DFT results

hydrogen interstitial close to the amorphous Y2O3/amorphous SiO2 interface, 3.8 Å into the amorphous Y2O3 from interface 1, bonded to 1 O at charge +2, bonded to 3 Y at charge -1 | r²SCAN (remark: one site in one model; includes a wider rearrangement of the stack; the H stays a proton, with its electrons on the stack's own atoms; not converged with the cell's size; a charge may be bound only by the small cell; its depth differs with its charge; the same calculation in HSE06 missed its lab check) | effective Hubbard correlation energy U of the defect at charge +1: 3.31 eV
GaN, (B_{Ga}–Mn_{Ga}) defect complex, charge +1, C1 symmetry, local vibrational mode: the highest of 10 | RPBE at r2SCAN's lattice (remark: may lie within the host's longitudinal optical band) | harmonic frequency: 766 1/cm
amorphous InGaZnO_x (In/Ga/Zn molar ratio 5/1/6), Zn atom (neighbours O at 1.93, 1.95 and 1.96 Å; H at 1.73 Å; nearest metal Zn at 3.00 Å; 1.73 Å from the defect) at an O vacancy holding one H (charge -1; as H on metal; the missing O was bonded to 2 In and 2 Zn; nearest metals Zn at 2.0 Å, In at 2.0 Å, Zn at 2.2 Å, In at 2.4 Å and Zn at 3.1 Å) | LAK on r2SCAN geometries (remark: such values missed their lab check; a learned potential made the glass; it may ionize in a larger cell; metals trap two of the electrons, and in HSE06 such forms are almost never as stable as charge +1) | electric quadrupole interaction constant C_Q(⁶⁷Zn): 19.9 MHz | quadrupolar asymmetry parameter ηQ: 0.09
gaseous AlMe2(hmds), name: (bis(trimethylsilyl)amido)dimethylaluminium | ωB97M-V//ωB97X-D3(BJ) (remark: not checked against measurements; the ion is at best metastable) | electron affinity E(optimized neutral) − E(optimized anion): -0.15 eV | anion VDE: 0.95 eV